Simulation summary

- Sn2SiN4 (space group P21/m): DFT (PBEsol) (remark: doubtful) mean electronic relative permittivity 5.704, long-wavelength refractive index (mean over directions) 2.388
- Y2RhNi (space group P4/mmm): DFT (PBEsol) volume 19.0 Å³/atom
- MgScIrPb (space group F-43m): MACE-MPA-0 (machine-learned potential) (remark: without LO-TO splitting) highest zone-center phonon frequency 257 cm-1
- SrPbSe2 (space group R-3m): PET-MAD-S 1.6 (machine-learned potential) (remark: without LO-TO splitting) highest zone-center phonon frequency 147 cm-1
- TaPt (space group Pmma): DFT-LDA lowest optical phonon at the zone centre (negative if imaginary) 70.68 cm⁻¹
- GaIn4As5 (space group Imm2): r2SCAN meta-GGA volume 27.3 Å³/atom
- MgCd2Zn2O5 (space group R3m): SevenNet-l3i5 (machine-learned potential) formation energy -1.45 eV/atom
- Pb4CdTeSe4 (space group I4/m): GFN1-xTB (tight binding) (remark: doubtful: the cell and its end members may not have kept one structure) energy of mixing from Pb4CdTe5 and Pb4CdSe5 in the I4/m structure 3.856 meV/atom